When gaseous PH2Cl⁺ (doublet, cation of: chlorophosphine) is calculated with ωB97X-D3(BJ), the Hirshfeld charge on the P atom is 0.55 e, the Hirshfeld charge on each H atom is 0.11 e, the Hirshfeld charge on the Cl atom is 0.22 e, the Hirshfeld spin population on the P atom is 0.70, the Hirshfeld spin population on each H atom is 0.05 and the Hirshfeld spin population on the Cl atom is 0.20. When the [TaOF5]²⁻ dianion in the aqueous phase (octahedrally coordinated, singlet spin state) is calculated with ωB97M-V/SMD//B3LYP-D4 with no outer waters, the intrinsic atomic orbital charge on Ta is 2.05 e, the mean intrinsic atomic orbital charge per F ligand is -0.63 e and the intrinsic atomic orbital charge on the oxo ligand is -0.93 e. We ran rev-vdW-DF2//r2SCAN+rVV10 on the reaction MoO2Cl2 → MoO2Cl2* (between the inhibitors) at a full inhibitor layer of butanethiol (bound by BuSH → C4H9S* + ½ H2; 5.7 per nm²), less one molecule per cell, on bare Ru(0001) (1.57 nm² cell) (remark: not checked against measurements) and found that its reaction energy (from the separated reactants to the adsorbed products) is -2.54 eV. We ran rev-vdW-DF2 on free-standing 2H-MoS2 monolayer with Au at the Mo site and found that its most stable charge with Fermi level in mid gap is 0.00 e. We ran RPBE//r2SCAN+rVV10 on the reaction Cl(g) → Cl(surface) on initially clean Si(100)-p(2×2) with buckled dimers after adsorption of 3.4 Cl atoms per nm² (in-plane supercell area: 1.18 nm2) (remark: r2SCAN+rVV10 missed its lab check on metals) and found that its mean reaction energy (from zero up to this coverage) is -3.66 eV. When hafnium-site mercury in baddeleyite-type hafnium(IV) oxide (total magnetization (μB): 1 for q = -1, 0 for q = -2) is calculated with DFT-r2SCAN (remark: such barriers missed their lab check, and real ones can be far lower), the classical capture barrier from the configuration-coordinate curves (electron capture at charge -1) is 2.06 eV. When monoclinic Y:HfO2 (space group P21/c) with 6.25% Y on the cation sublattice, 1.56% compensating vacancies on the O sublattice and sequential dopant filling of adjacent cation layers perpendicular to the polar phase's c axis (Hf30Y2O63 cell at its equilibrium lattice parameters) is calculated with r2SCAN+rVV10 (remark: not checked against measurements), the shortest edge of the pseudocubic cell is 5.122 Å, the middle edge of the pseudocubic cell is 5.191 Å and the longest edge of the pseudocubic cell is 5.287 Å. We ran r2SCAN+rVV10 on Me2S2 adsorbed on α-cristobalite SiO2(101) with 4.9 single silanols per nm² (adsorbed without dissociation, 0.61/nm²) and found that its shortest hydrogen bond (O-H···S, from the surface's H to the acceptor) is 2.24 Å and its largest change in S-S bond length on adsorption is 0.016 Å. We ran transition-state theory on r2SCAN+rVV10 on tris(acetylacetonato)ruthenium adsorbed on β-Si3N4(0001) slab carrying 6.0 OH and 6.0 NH surface groups per nm² (1.50 nm² periodic slab model) (remark: not checked against measurements; a lower, reacted state exists; the slab has a lower form) and found that its Arrhenius activation energy of molecular desorption (250 °C) is 0.88 eV, its log10 of the prefactor of molecular desorption in s⁻¹ (250 °C) is 19.9, its log10 of the rate constant of molecular desorption in s⁻¹ (150 °C) is 9.3, its log10 of the rate constant of molecular desorption in s⁻¹ (250 °C) is 11.3 and its log10 of the rate constant of molecular desorption in s⁻¹ (350 °C) is 12.7. When a missing phosphorus atom in zincblende indium monophosphide [F-43m, cubic] (total magnetization (μB): 1 for q = +2, 0 for q = +1) is calculated with DFT-HSE06 (remark: one charge is never the lowest (negative U); such energies were too low in their lab check), the vertical emission energy if radiative (electron capture at charge +2) is 0.59 eV and the vertical photoionization energy (hole release from charge +2) is 0.76 eV. When the reaction Co(acac)* → Co(CH3C(O)CHC(CH2)O)* + H* on Co/Si-terminated CoSi(100) (acac: acetylacetonate) is calculated with rev-vdW-DF2 (remark: this method missed its lab check), the activation barrier from the adsorbed reactant is 0.84 eV. We ran LAK ΔSCF on r2SCAN geometries on the O atom (of those within 4 Å) whose 1s level changes most at an O vacancy (charge +2) in a-InZnO (In:Zn = 2:1) (remark: not checked against measurements; a learned potential made the glass; some sites include a lasting rearrangement of the glass) and found that its scatter (1σ) of the core-level O 1s binding-energy shift (over 8 sites) is 0.36 eV. When an O atom (bonded to 2 Ga and 1 Zn at 1.84 to 1.92 Å) (the lower in coupling of 2 such) in amorphous In-Ga-Zn oxide (In:Ga:Zn = 1:3:2) (defect-free, quenched sample 5) is calculated with DFT-r2SCAN (remark: such values missed their lab check; a learned potential made the glass), the quadrupole coupling C_Q of ¹⁷O is 4.77 MHz and the field-gradient asymmetry η is 0.33. We ran ωB97X-D3(BJ) on gaseous Sn(OAc)2⁻ (doublet, rearranged, anion of: bis(acetato)tin) and found that its zero-point energy is 2.752 eV. We ran LAK on r2SCAN geometries on an O atom (bonded to 2 In and 2 Zn; 3.53 Å from the defect) at an O vacancy holding one H (charge +1; as H on metal; the missing O was bonded to 3 In; nearest metals In at 2.0 Å, In at 2.3 Å, In at 2.5 Å, Zn at 3.6 Å and In at 3.7 Å) in amorphous In-Ga-Zn-O (In:Ga:Zn = 3:1:2) (remark: such values missed their lab check; a learned potential made the glass) and found that its quadrupole coupling C_Q of ¹⁷O is 0.49 MHz. We ran ωB97M-V//ωB97X-D3(BJ) on the gas-phase dissociation AlF3(C2H4)⁻ (rearranged) → AlF2(C2H4)⁻ + F (remark: not checked against measurements) and found that its dissociation energy at 0 K is 5.76 eV. We ran DFT-r2SCAN on cubic nickel monoaluminide (NiAl) [Pm-3m, cubic] ((110)[001] shear at a constant hydrostatic pressure of 8 GPa, other stress components relaxed, stress and strain relative to the hydrostatic state) (remark: not checked against measurements; approximate; only a few wavevectors were tested) and found that its true stress at the first instability (an elastic one) is 20.6 GPa and its engineering shear strain at the first instability is 19.1 %. We ran ωB97X-D3(BJ) on gaseous AsH2Br⁻ (doublet, anion of: bromoarsine) and found that its harmonic wavenumber (mode 1 of 6 in ascending order) is 110 cm-1, its harmonic wavenumber (mode 2 of 6 in ascending order) is 297 cm-1, its harmonic wavenumber (mode 3 of 6 in ascending order) is 353 cm-1, its harmonic wavenumber (mode 4 of 6 in ascending order) is 1010 cm-1, its harmonic wavenumber (mode 5 of 6 in ascending order) is 2224 cm-1 and its harmonic wavenumber (mode 6 of 6 in ascending order) is 2232 cm-1. When (111) cleavage of cubic scandium trialuminide (Al3Sc) [Pm-3m, cubic] (L12 structure, cut between atomic planes 2.36 Å apart, with Al and Sc outermost on both sides) is calculated with PBEsol on rescaled r2SCAN geometries (remark: not checked against measurements), the relaxed work of separation (both faces together, in the 1×1 cell) is 2.80 J/m², the rigid work of separation (both faces together, unrelaxed) is 2.93 J/m² and the peak traction (in rigid separation, estimated at r2SCAN's peak opening) is 18.8 GPa. When 1/3[-1-123](11-22) slip in hexagonal osmium (Os) [P6_3/mmc, hexagonal] is calculated with DFT-r2SCAN (remark: not checked against measurements), the unstable stacking fault energy (also relaxed sideways) is 2938 mJ/m² and the fraction of the slip at the energy's maximum (also relaxed sideways) is 0.71. When Be on Si's site next to interstitial H in 4H-SiC [P63mc] (4H polytype, charge -1, nearly C3v symmetry, atom: the defect's H, with 1 C and 1 Be as neighbours) is calculated with DFT-r2SCAN, the on-site force constant (stiffest axis, with all other atoms held) is 38.7 eV/Å², the on-site force constant (middle axis, with all other atoms held) is 0.86 eV/Å², the on-site force constant (softest axis, with all other atoms held) is 0.78 eV/Å² and the harmonic zero-point energy with H less that with D is 71 meV. When the elementary step Ti(NH)Cl* → Ti(NH)* + Cl* at the N/Ti-terminated (100) surface of TiN is calculated with r2SCAN+rVV10//rev-vdW-DF2 (remark: the same calculation in rev-vdW-DF2 missed its lab check), the activation barrier from the adsorbed reactant is 1.54 eV. When perovskite-phase GdScO3 (relaxed to zero stress, Pnma symmetry, referred to the pseudocubic cell with a ≤ b ≤ c) is calculated with PBEsol on r2SCAN+rVV10 geometries (remark: not checked against measurements), the mean Born effective charge of O along a is -2.48 e, the mean Born effective charge of O along b is -2.71 e and the mean Born effective charge of O along c is -2.71 e. When the gas-phase reaction Rh(acac)(cod) → Rh(acac) + cod (acac: acetylacetonate, cod: 1,5-cyclooctadiene) is calculated with r2SCAN+rVV10//PBE0-D3(BJ) (remark: not checked against measurements; a ground state's spin is unsure), the reaction enthalpy at 298 K is 408.0 kJ/mol. We ran optB88-vdW//rev-vdW-DF2 on the (110) surface of VAl3 [I4/mmm] (outer planes as cut: AlV/Al2/AlV/Al2 at depths of 0.0/1.3/2.7/4.0 Å, axes: 3.8 × 3.8 × 8.3 Å) (remark: not checked against measurements) and found that its surface energy (at mid-range chemical potentials) is 2.39 J/m2. When one absorbed water molecule (undissociated or split into a hydroxyl pair) in an amorphous oxide with cation ratio In:Ga:Zn = 10:1:1 (charge 0, as two hydroxyls, with O bonded to Zn at 2.11 Å, In at 2.16 Å, In at 2.26 Å, and O bonded to Zn at 2.10 Å, In at 2.14 Å, In at 2.39 Å) is calculated with DFT-r2SCAN (remark: a learned potential made the glass), the highest harmonic wavenumber of the defect's atoms, with the host held is 3609 cm-1 and the mean Bader charge of that O is -1.28 e. When a t-Hf0.5Zr0.5O2 (112) slab in vacuum (P42/nmc, 8 cation layers) (bare slab biaxially strained by -1.5%, Hf and Zr on alternating cation planes, indices based on a 3.6 × 3.6 × 5.2 Å unit cell) is calculated with r2SCAN+rVV10 (remark: this method missed its lab check), the change from the bulk in the spacing between cation layers 1 and 2 (counted from the face with the higher vacuum level) is -15.1 %, the change from the bulk in the spacing between cation layers 2 and 3 (counted from the face with the higher vacuum level) is 6.8 %, the change from the bulk in the spacing between cation layers 3 and 4 (counted from the face with the higher vacuum level) is 0.4 %, the change from the bulk in the spacing between cation layers 4 and 5 (counted from the face with the higher vacuum level) is -1.7 %, the change from the bulk in the spacing between cation layers 5 and 6 (counted from the face with the higher vacuum level) is 1.3 % and the change from the bulk in the spacing between cation layers 6 and 7 (counted from the face with the higher vacuum level) is 6.1 %. We ran r2SCAN+rVV10 on Hf(NMe2)4 adsorbed on bare θ-TaN(0001), ending in Ta (adsorbed without dissociation, 1.12/nm²) (remark: the surface is metastable, as it has a lower form; at best metastable, as a reacted form is lower in r2SCAN+rVV10) and found that its shortest bond from adsorbate N to surface Ta is 2.34 Å, its largest change in Hf-N bond length on adsorption is 0.131 Å, its largest change in C-N bond length on adsorption is 0.022 Å and its largest change in C-H bond length on adsorption is 0.019 Å. When tetrakis(ethylmethylamido)hafnium adsorbed on a full inhibitor layer of trimethoxy(propyl)silane (bound by Si(nPr)(OMe)3 → SiC5H13O2* + CH2O* + ½ H2; 2.0 per nm²) on clean tungsten (110) surface (1.48 nm² periodic slab model) is calculated with optB88-vdW//r2SCAN+rVV10 (remark: not checked against measurements), the molecular adsorption energy (negative if bound) is -1.26 eV. When interstitial hydrogen near the 4H-SiC(0001)/Al2O3 interface (5.2 Å into the 4H-SiC from interface 1, the Si face, (0001), of 4H-SiC against Al2O3, bonded to 1 C + 1 Si at charge +1, bonded to 4 Si at charge -1) is calculated with DFT-HSE06 (remark: one site in one model; this method missed its lab check; includes rebonding), the mass-weighted displacement ΔQ between the charge states (+1/-1) is 2.9 amu^½ Å. When interstitial hydrogen in cubic scandium sesquioxide [Ia-3, cubic] (defect charge of +1) is calculated with DFT-r2SCAN (remark: such values missed their lab check, which had only other elements), the initial-state Sc 2p binding-energy shift from the perfect crystal (one atom 2.1 Å from the defect's centre) is 0.26 eV, the initial-state Sc 2p binding-energy shift from the perfect crystal (mean over 2 atoms 2.5 Å from the defect's centre) is 0.29 eV, the initial-state Sc 2p binding-energy shift from the perfect crystal (one atom 2.8 Å from the defect's centre) is 0.23 eV, the initial-state Sc 2p binding-energy shift from the perfect crystal (one atom 2.9 Å from the defect's centre) is 0.25 eV, the initial-state Sc 2p binding-energy shift from the perfect crystal (one atom 3.0 Å from the defect's centre) is 0.21 eV and the initial-state Sc 2p binding-energy shift from the perfect crystal (one atom 3.4 Å from the defect's centre) is 0.45 eV. When dissociative electron attachment to gas-phase AlCl2(OCH2CF3) yielding AlCl(OCH2CF3)⁻ + Cl is calculated with ωB97M-V//ωB97X-D3(BJ) (remark: not checked against measurements), the thermochemical threshold energy at 0 K is 2.76 eV.